Computed values

compound; space group; method; result
SrZn2Ge2; #139; r2SCAN meta-GGA; net magnetic moment μ 0.0 μB/atom
RbPbF3; #161; DFT (PBEsol); calculated direct gap Eg^dir 4.09 eV